First-principles data

H-terminated Si$_{0.5}$Ge$_{0.5}$(001)-(2×1) apart from the reaction site, pseudomorphically strained to Si (−2.0%), reaction Cl* + H* → HCl(g) (recombinative desorption) at neighbouring atoms of two dimers in one row (Si-Cl and Si-H), 2.36 nm² slab cell
functional: r2SCAN+rVV10
remark: one random arrangement of the alloy
ΔZPE of reaction (to separated products): -0.08 eV

*SiCl$_{2}$OCH$_{3}$ → *CH$_{3}$O + *SiCl$_{2}$ on the Si-terminated (10-12) facet of NbSi$_{2}$
functional: rev-vdW-DF2
remark: not checked against measurements
ΔE$_{rxn}$ (species adsorbed separately): 0.14 eV